CuCsF₃ [I4/mcm, no. 140] was studied in GGA-PBEsol, where its electronic density of states near the Fermi level (within about 0.4 eV) equals 0.221 states/eV per atom, its Voigt–Reuss–Hill shear modulus equals 17.15 GPa, its Young's modulus (Voigt–Reuss–Hill average) equals 43.76 GPa, its elastic stiffness c11 equals 44.10 GPa, its elastic stiffness c12 equals 9.89 GPa and its elastic stiffness c13 equals 25.92 GPa.
The (110) surface plane of Mo₃TaTi [Fmm2, no. 42] (10.4 Å slab) was studied in vdW-DF (remark: doubtful: it includes the strain energy of another functional's geometry), where its γ_surf equals 2.69 J/m2.